Simulation summary

compound, symmetry, system, method, remark, result
monoclinic HfO2, P21/c, "Pb on Hf's site, charge -2, atom: Hf with 7 O at 1.95 to 2.26 Å, 4.0 Å from the defect", PBEsol ΔSCF on r2SCAN geometries, "such values missed their lab check, which had only other elements; the frozen core may make Hf's shifts 10 to 20% too large", ΔBE(Hf 4f) vs. defect-free bulk -0.60 eV
amorphous HfO2 on amorphous SiO2, -, Hf atom (bonded to 5 O at 1.94 to 2.15 Å; 2.2 Å from the defect's centre; 0.8 Å into the amorphous HfO2 from the interface) at an O vacancy (charge +1; spin moment 1 μB; 2.7 Å into the amorphous HfO2 from the interface) in a stack, r2SCAN ΔSCF on HSE06 geometries, "atoms' shifts narrowly missed their lab check; one small model of the interface; the mean of any spin-split line; includes a wider rearrangement of the stack; includes a move of the unpaired electrons, which photoemission may not show; the frozen core made Hf's shifts 21% too large in test molecules", Hf 4f binding energy shift with respect to the same atom without the defect -0.26 eV